Calculated properties

SevenNet-0 (machine-learned potential) run on ordered Ac2NOBr0.5Cl0.5 (C222) (remark: doubtful: the cell and its end members may not have kept one structure) finished: ΔE_mix vs. I-4m2 Ac2NOBr and I-4m2 Ac2NOCl = 0.808 meV atom⁻¹